[DFT (PBEsol)] trigonal InRuLa (P31m), neutral In antisite on the Ru site (next to 6 In and 3 La), 27 atoms per supercell: electronic density of states near the Fermi level (within about 0.4 eV) = 0.702 states/eV per atom
[r2SCAN meta-GGA] orthorhombic NbMg2As3 (Cmc21): reflectance R at λ = 589 nm = 44.88 %, optical constant n at 589 nm = 3.121, optical extinction coefficient at a wavelength of 589 nm = 2.381, optical constant n at 193 nm = 1.651, optical extinction coefficient at a wavelength of 193 nm = 2.169
[r2SCAN+D3(BJ)] rhombohedral YBr3 (R-3), 2D form, 1-layer slab: mean NN distance = 2.799 Å, vertical height h between the lowest and highest atoms = 3.197 Å, a-axis lattice constant = 7.116 Å
[BEEF-vdW] monoclinic Ni5Pt2Fe5 (C2/m): magnetic moment per atom = 1.4 μB per atom
[HSE06+D3] monoclinic As2OSe2 (C2/m): volume = 21 A^3/atom
[SOGGA11] Ba6S5 (C2/m): formation energy = -1.7 eV atom⁻¹
[SCAN] trigonal Ba2SH2 (P-3m1), substitutional As impurity at the S site, 1 of 6 replaced: total spin moment per cell = 1 μ_B, highest spin magnetic moment among all atomic sites = 0.341 μ_B
[MACE-MPA-0 (machine-learned potential)] orthorhombic AlCu5Co2 (Pmm2): volume = 12 A^3/atom
[r2SCAN meta-GGA] tetragonal AlAu (P4/nmm), neutral missing Au atom, 32 atoms per supercell: electronic density of states near the Fermi level (within about 0.4 eV) = 0.250 states/eV per atom
[GAM] orthorhombic HMnNiO3 (Cmc21), neutral missing Ni atom, 24 atoms per supercell: total spin moment per cell = 2.001 μ_B, highest spin magnetic moment among all atomic sites = 3.663 μ_B
[BLYP] (100) orthorhombic NiPt2Ta surface (Pmmn), 4.4 Å thin film: electronic density of states near the Fermi level (within about 0.2 eV) = 0.960 states/eV per atom
[r2SCAN meta-GGA] orthorhombic MgBa2P2 (Cmc21): formation energy = -1.2 eV atom⁻¹
[DFT (PBEsol)] Y4Cd4Al3Ga (Imm2) (remark: doubtful: the cell and its end members may not have kept one structure): mixing energy relative to YCdAl and YCdGa in the P63/mmc structure = 0.589 meV/atom
[HSE06 hybrid DFT] Mg3Nb2O8 (C2/m): computed width of the largest electronic gap close to E_F = 5.965 eV, computed HOMO-LUMO energy gap ΔE_HL = 5.965 eV
[optPBE-vdW] AgCuNiSn (P21/m), neutral Cu vacancy, 32-atom cell, from the pure elements (remark: doubtful: it includes the strain energy of another functional's geometry): ΔE_f = -0.2 eV
[r2SCAN meta-GGA] (110) monoclinic TaZrC surface (C2/m), 12.1 Å thin film: electronic density of states near the Fermi level (within about 0.2 eV) = 0.669 states/eV per atom